DFT results

At the r2SCAN ΔSCF on r2SCAN+rVV10 geometries level, a surface Ir atom (bonded to 9 Ir, and to 2 C of the adsorbate; 1.0 Å below the adsorbate-free surface's top heavy atom) beside intact adsorbed C2H4 on Ir(111) with a quarter monolayer of O adsorbed at fcc hollows in a (2×2) pattern (θ = 0.98 nm⁻²) shows an Ir 4f7/2 BE (vs. EF, one-point calibration to experiment) of 60.51 eV, an EB(Ir 4f7/2) − EB(substrate Ir 4f7/2) of -0.30 eV, an initial-state component of the Ir 4f7/2 binding energy shift with respect to the substrate line of -0.52 eV and a final-state (screening) contribution to the Ir 4f7/2 binding energy shift from the substrate line of 0.22 eV.